DFT results

At the r2SCAN level, tetragonal RuNiCaP2 in #119 (remark: metallic, and in good metals electrons carry most of the heat) shows a B/G of 1.48, a longitudinal sound velocity of 6.03 km s⁻¹, a transverse elastic wave velocity v_t of 3.59 km s⁻¹, a mean sound speed of 3.98 km s⁻¹, a Θ_D of 480 K and a minimum lattice thermal conductivity κ_min of 1.2 W m⁻¹ K⁻¹.